{"compound": "NbNOF₆ (310)", "space_group": "I2₁3", "method": "r2SCAN+rVV10", "E_surf [J m⁻²]": 0.21}
{"compound": "KPbAs (103)", "space_group": "Pnma", "method": "r2SCAN+rVV10", "E_surf [J m⁻²]": 0.39}
{"compound": "double perovskite Sr₂ScSbO₆ (110)", "space_group": "P2₁/c", "method": "DFT-r2SCAN", "remark": "perhaps lowered by a distortion", "E_surf [J m⁻²]": 1.35}
{"compound": "TiV2W", "space_group": "Fm-3m", "system": "(111) surface", "method": "DFT-r2SCAN", "E_surf [J m⁻²]": 2.45}
{"compound": "Sc2InP", "space_group": "P63/mmc", "system": "(20-21) surface", "method": "DFT-r2SCAN", "E_surf [J m⁻²]": 0.97}
{"compound": "Y4SiSe3", "space_group": "R-3m", "system": "(01-15) surface", "method": "DFT-PBEsol", "E_surf [J m⁻²]": 0.92}
{"compound": "P₂O₅ (001)", "space_group": "P4₁22", "method": "DFT-r2SCAN", "E_surf [J m⁻²]": 0.25}
{"compound": "Mg₆NiO₈ (211)", "space_group": "Fm-3m", "system": "no spin", "method": "DFT-r2SCAN", "E_surf [J m⁻²]": 2.43}
{"compound": "NaAg₃Bi₂Ni₄V₆O₂₄ (010)", "space_group": "C2/c", "method": "r2SCAN+U", "remark": "may be polar", "E_surf [J m⁻²]": 0.86}
{"compound": "Y₄C₃ (100)", "space_group": "I-43d", "method": "DFT-r2SCAN", "E_surf [J m⁻²]": 1.40}
{"compound": "BaAgP₃ (012)", "space_group": "P2₁2₁2₁", "method": "DFT-r2SCAN", "E_surf [J m⁻²]": 0.49}
{"compound": "chalcopyrite LiInTe₂ (102)", "space_group": "I-42d", "method": "r2SCAN+rVV10", "E_surf [J m⁻²]": 0.45}
{"compound": "TlNbI₃BrCl₂ (101)", "space_group": "P1", "method": "r2SCAN+rVV10", "remark": "may be polar", "E_surf [J m⁻²]": 0.17}
{"compound": "Te₃Se₃ (02-21)", "space_group": "R3", "method": "r2SCAN+rVV10", "E_surf [J m⁻²]": 0.30}
{"compound": "AlTaO₄ (110)", "space_group": "P2/c", "method": "DFT-r2SCAN", "E_surf [J m⁻²]": 1.42}
{"compound": "MnCo₄ (01-15)", "space_group": "R-3m", "method": "DFT-r2SCAN", "E_surf [J m⁻²]": 2.32}
{"compound": "Na₂Sr₂N (0001)", "space_group": "P-3m1", "method": "DFT-r2SCAN", "E_surf [J m⁻²]": 0.43}
{"compound": "La3Ga5O12", "space_group": "C2", "system": "(11-1) surface", "method": "DFT-r2SCAN", "E_surf [J m⁻²]": 1.01}
{"compound": "NaPtAlO4", "space_group": "Imma", "system": "(110) surface", "method": "DFT-r2SCAN", "E_surf [J m⁻²]": 1.36}
{"compound": "FeCu (001)", "space_group": "P4/mmm", "method": "DFT-r2SCAN", "E_surf [J m⁻²]": 2.11}
{"compound": "ZrSn₂O₆ (210)", "space_group": "P4₂/mnm", "method": "DFT-r2SCAN", "E_surf [J m⁻²]": 1.53}
{"compound": "LiFe₂F₇ (100)", "space_group": "P2₁/c", "method": "r2SCAN+U", "E_surf [J m⁻²]": 0.34}
{"compound": "Na5Ca3Pd", "space_group": "P-62m", "system": "(10-10) surface", "method": "DFT-r2SCAN", "E_surf [J m⁻²]": 0.26}
{"compound": "In2TeS5", "space_group": "Pnma", "system": "(201) surface", "method": "r2SCAN+rVV10", "E_surf [J m⁻²]": 0.42}